First-principles data

Calculations on a Ga atom (bonded to 4 O; 2.87 Å from the defect) at interstitial H (charge +1; as a hydroxyl; nearest metals In at 2.5 Å, Zn at 2.6 Å, In at 2.6 Å, Zn at 2.7 Å and Ga at 2.9 Å) in amorphous InGaZnO4 of low density (5.53 g/cm³) with LAK on r2SCAN geometries (remark: such values missed their lab check; a learned potential made the glass; includes a lasting rearrangement of the glass) yield a quadrupole coupling C_Q of ⁷¹Ga of -25.0 MHz.
With PBEsol on r2SCAN geometries, we obtain for the recoil ejection of NH from the surface of rearranged a-Si₃N₄ + F + NH system (T = 0 K, supercell area 1.16 nm², outward normal recoil of the whole NH species, with its N atom 0.68 Å deeper than the topmost atom and 2 N–Si bonds to the surface) (remark: not checked against measurements; a learned potential made the glass) a frozen-atom removal energy (to take neutral NH far away with every atom frozen) of 7.20 eV.
Calculations on AlMe2Cl adsorbed on Ir(111), with a quarter layer of O in fcc hollows (2×2) (associative (non-dissociative) adsorption at 0.98 nm⁻²) with vdW-DF2 (remark: not checked against measurements; at best metastable, as a reacted form is lower in r2SCAN+rVV10) yield an adsorption energy (against half a free [AlMe2Cl]2 molecule) of -0.99 eV.
Calculations on layered hexagonal (held flat) Al0.83Sc0.17N with In on 8.33% of the cation sites (stress-free, one quasi-random Al36Sc8In4N48 cell) with DFT-PBEsol (remark: not checked against measurements) yield an energy relative to the wurtzite phase of 147.3 meV per formula unit.
With r2SCAN with semicore states, we obtain for an O atom (bonded to 2 In and 1 Ga at 1.85 to 2.14 Å) in amorphous In-Ga-Zn oxide (In:Ga:Zn = 2:2:1) (defect-free, quenched sample 7) (remark: such values missed their lab check; a learned potential made the glass) a quadrupole coupling C_Q of ¹⁷O of 6.24 MHz.
With CCSD(T)//PBE0-D3(BJ), we obtain for the gas-phase reaction HfCp2Me2 → HfCpMe2 + Cp (remark: not checked against measurements) a bond dissociation enthalpy at 298 K of 447.4 kJ/mol.
With r2SCAN ΔSCF, we obtain for an O atom (of a hydroxyl; neighbours In at 2.18 Å (which has 6 O), In at 2.30 Å (6 O), In at 2.42 Å (5 O); H at 0.972 Å; 0.97 Å from the defect) at interstitial H (charge -1; as a hydroxyl; nearest metals In at 2.7 Å, In at 2.8 Å, In at 2.9 Å, In at 3.0 Å and Zn at 3.1 Å) in amorphous oxide with a metal composition of In:Ga:Zn = 3:1:1 (remark: a learned potential made the glass; metals trap two of the electrons, and in HSE06 such forms are almost never as stable as charge +1; includes a lasting rearrangement of the glass; without the cell's charged background, about 0.2 eV higher per unit of positive charge) a core-level O 1s binding-energy shift (relative to its element's mean in the defect-free film) of 0.85 eV.
Calculations on the gas-phase reaction Hdmpd → dmpd + H (Hdmpd: 2,4-dimethyl-1,3-pentadiene, dmpd: 2,4-dimethylpentadienyl) with ωB97M(2)//PBE0-D3(BJ) (remark: not checked against measurements) yield a reaction enthalpy at 298 K of 354.0 kJ/mol.
Calculations on the etch step (*Si)2(*SiH)Si(OH) + HF(g) + H2O(g) → (*Si)(*SiH)SiF(OH) + *SiH + H2O(g) (HF breaking the Si-Si back bond, with H2O as the proton's relay) on one-OH-one-H-per-dimer Si(100)-(2×1) with all OH on the same side of the row (lateral cell area of 1.18 nm²) with transition-state theory on HSE06-D3(BJ)//r2SCAN+rVV10 (remark: r2SCAN+rVV10 missed its lab check on barriers; a higher saddle may lie on the way) yield a log10 of the rate constant of crossing the barrier in s⁻¹ (from the adsorbed state, 25 °C) of -19.2, a log10 of the rate constant of crossing the barrier in s⁻¹ (from the adsorbed state, 250 °C) of -5.7 and a log10 of the rate constant of crossing the barrier in s⁻¹ (from the adsorbed state, 600 °C) of 1.5.
With r2SCAN+rVV10, we obtain for the antipolar Pbca phase of HfO₂ with 6.25% of the cations replaced by Al, another 6.25% by Y and 3.12% of the O atoms removed for charge compensation (0 GPa, Hf₂₈Al₂Y₂O₆₂ quasirandom supercell, single configuration) an effective coordination number of O of 3.3 and a mean bond length of O of 2.111 Å.
With HSE06 ΔSCF on r2SCAN+rVV10 geometries, we obtain for a C atom (in a molecule with no bond to the surface; bonded to 3 H and C) of intact adsorbed Si(nPr)(OMe)3 on amorphous SiO2 with 4.1 OH per nm² (coverage 0.69 per nm²) (remark: not checked against measurements; one small patch, and a learned potential made the glass; the surface is metastable, as it has a lower form) a core-level C 1s binding-energy shift (relative to C bonded to 3 H and C in gaseous Si(nPr)(OMe)3) of -0.96 eV.
Calculations on interstitial O in W (space group Im-3m) with LAK + defect scattering theory (remark: spin-orbit coupling would change it) yield a residual resistivity in the dilute limit of 8.07 μΩ cm per at.%.
Calculations on O-deficient site (V_O) with 2 H added, close to the a-HfO₂/a-In₂O₃ interface (in the amorphous In₂O₃, 0.6 Å away from interface 1) with TASK (remark: one site in one model; one charge is only metastable; the passivant doesn't stay bonded at the defect; includes a wider rearrangement of the stack; the same calculation in HSE06 missed its lab check) yield a transition level above valence band of amorphous In2O3 (+4/+3) of 3.69 eV.
Calculations on the reaction O-H* + MoOF4 → O-MoF4(OH)* on amorphous MoO3 with 4.1 OH per nm² (a model of molybdenum's native oxide) (1.46 nm² cell) with optB88-vdW//r2SCAN+rVV10 (remark: r2SCAN+rVV10 missed its lab check on barriers; from a constrained structure, not a true saddle; one patch of a glass that a learned potential made) yield an activation barrier (from the adsorbed state) of 0.85 eV and a transition-state energy (relative to the separated reactants) of -0.15 eV.
Calculations on the reaction O-H* + SiMe3(OMe) → O-SiMe3* + MeOH (SiMe3(OMe) = methoxytrimethylsilane) on amorphous Al₂O₃ with 7.2 OH/nm² (surface cell area 1.11 nm², p = 10 Pa) with transition-state theory on HSE06-D3(BJ)//r2SCAN+rVV10 (remark: not checked against measurements; one patch of a glass that a learned potential made; the slab has a lower form) yield a Arrhenius activation energy of desorption of the gaseous product (250 °C) of 0.52 eV and a log10 of the rate constant of desorption of the gaseous product in s⁻¹ (250 °C) of 13.0.
With DFT-r2SCAN, we obtain for polar orthorhombic (Pca21) ZrO2 with Sr on 3.12% of the cation sites and compensating vacancies on 1.56% of the O sites ((111) film at -3% biaxial strain, one quasi-random Zr31SrO63 cell, uniform polarization reversal with oxygen crossing the cation planes, through Pbcm) (remark: the same calculation in r2SCAN+rVV10 missed its lab check; real films switch at far lower fields) an intrinsic coercive field from the path's steepest slope (forward) of 13.3 MV/cm and an intrinsic coercive field from the path's steepest slope (backward) of 16.1 MV/cm.